| Crystal | Symmetry | System | experimental value | Theory | Result |
|---|---|---|---|---|---|
| rubidium palladium platinum sulfide Rb2PdPt2S4 | Fmmm | - | - | r2SCAN+rVV10 | ρ_calc 6.01 g cm⁻³; formation energy with respect to competing phases 5 meV per atom; cohesive energy per atom 4.25 eV/atom |
| CaNa2O12Sb4 | R-3 | - | - | r2SCAN | Wulff-shape surface energy Σγ_hkl A_hkl/ΣA_hkl 0.65 J/m²; percentage area of the main crystallographic form in the equilibrium habit 53 %; equilibrium morphology flatness 3.54; degree of elongation of the equilibrium particle shape 1; equilibrium crystal shape (ECS) sphericity Ψ 0.73; formation energy at a particle size of 5 nm -1.832 eV/atom |
| chalcopyrite CdSiAs2 | I-42d | - | electronic permittivity 11.6 (in the basal plane) | r2SCAN | r2SCAN high-frequency relative permittivity 11.07 |
| Na-Hf-Tc-Pd compound NaHf4Tc3Pd2 | P4/mmm | (001)-oriented surface, alternative termination | - | r2SCAN | surface energy 0.71 J/m² |